1. germanium oxide (Pa-3): PET-OMAD-S (machine-learned potential) shear modulus (Hill average) 150.9 GPa, Young's modulus (Hill average) 379.1 GPa, elastic constant C11 456.0 GPa, elastic constant C12 161.1 GPa, elastic constant C44 153.2 GPa, Poisson's ratio (Hill average) 0.256 [expt.: GeO2 (amorphous): Poisson's ratio = 0.21; GeO2 (amorphous, glass): Young's modulus = 43.3 GPa; GeO2 (amorphous, vitreous): shear modulus = 18.9 GPa (77 K)]
2. La-Rh compound La₂Rh (R-3m), (0001)-plane biaxial strain: -1.6%: HSE06 density of states within about 0.2 eV of the Fermi level 0.869 states/eV per atom, mean Fermi velocity 3.845 10⁵ m/s, energy relative to the unstrained cell 3.145 meV/atom, mean in-plane stress, positive in tension -1.025 GPa